Calculated properties

DFT (LDA) predicts that Ga₃AlP₂As₂ [#160] has a heat of formation of -0.41 eV per atom. DFT-HSE06 predicts that Ti₅NbN₆ [#164] has a heat of formation of -1.71 eV per atom.